{"formula": "zinc-blende CdTe", "sg": "No. 216", "case": "Sb_Cd, total magnetic moment 0 μB for q = +1 and 1 μB for q = 0", "xc": "HISS", "remark": "one vibration describes it poorly; such barriers missed their lab check, and real ones can be far lower", "electron capture barrier E_b (classical, CCD, initial charge state q = +1) [eV]": 0.06}
{"formula": "surface reaction CH2CO_ads → CH2_ads + CO_ads over Rh(100)", "xc": "RPBE//rev-vdW-DF2", "remark": "not checked against measurements", "reaction energy for separately adsorbed reactants and products [eV]": -0.55}
{"formula": "amorphous multicomponent oxide with In, Ga and Zn cations in a mole ratio of 2:3:1", "case": "O atom (neighbours Ga at 1.83 Å (which has 4 O), In at 2.11 Å (6 O), In at 2.19 Å (6 O)), defect-free, melt-quenched sample 3, broadened by 1 eV, energy scale aligned to the experimental peak of ZnO", "xc": "r²SCAN with half a core hole", "remark": "such values missed their lab check; a learned potential made the glass", "O K-edge absorption onset at a cross section of 0.25 Mb [eV]": 531.69, "intensity-weighted mean energy of the O K-edge absorption (528–548 eV) [eV]": 538.77, "energy of the 1st of 3 peaks in the oxygen K-edge X-ray absorption spectrum [eV]": 533.7, "position of the 2nd of 3 oxygen K-edge absorption peaks [eV]": 538.4, "O K-edge XAS peak energy E_peak (3rd of 3) [eV]": 542.8}
{"formula": "a free-standing (001) film of 6 cation layers cut from antipolar orthorhombic (Pbca) HfO2", "case": "indexed on a 10.0 × 5.2 × 5.0 Å cell, bare, doped with 2 Y for Hf and 1 O vacancy per 52 Å² cell, dopants in the second cation layer", "xc": "r²SCAN+rVV10", "remark": "not checked against measurements; includes a lasting rearrangement of the host; includes a move of the O vacancy to the surface", "average effective coordination number (ECN) of yttrium atoms": 6.1, "mean Y–ligand bond length [Å]": 2.235, "average q_Bader(Y) [e]": 2.22, "smallest yttrium–yttrium spacing [Å]": 3.40, "min. V_O–Y spacing [Å]": 2.56, "mean bond-vector change far from the dopant atoms [Å]": 0.04}